First-principles data

formula	space group	theory	net moment [μB per atom]
Na3AgIn2	Fd-3m	r²SCAN	0.0
SrCoSi3	No. 107	r²SCAN	0.0
Li4Ba3Si2N6	No. 12	r²SCAN	0.0
TlLaCdSe3	No. 160	r²SCAN	0.0
Hg2Cd	P6/mmm	r²SCAN	0.0
CASN (CaAlSiN3)	No. 8	r²SCAN	0.0
Si2PS3	No. 10	HSE06+D3	0.0
BaTlSn4	P6/mmm	r2SCAN+rVV10	0.0
yttrium dititanate (Y2Ti2O7)	No. 4	PBE0	0.0
PTeCl9	No. 46	r2SCAN+D4	0.0
HfTiCF2	P3m1	r2SCAN+rVV10	0.0
TlP2N3F2	P321	r²SCAN	0.0
TiWTc2	No. 225	r²SCAN	0.0
half-Heusler LiCdSb	-	HSE06	0.0
Ba4N2HI	No. 166	r2SCAN+rVV10	0.0
Li6HfTi2N6	No. 147	r²SCAN	0.0